Computed values

According to rev-vdW-DF2 with spin-orbit coupling, a bilayer of ZrSSe (S-Zr-Se from the bottom) on ZrSSe (Se-Zr-S from the bottom) in AcB CaB stacking (stacking written from the bottom layer up, anion sites capitalized) (remark: not checked against measurements) has an electrostatic potential offset Δφ of the upper layer relative to the lower (averaged over atomic positions) of -13.4 mV.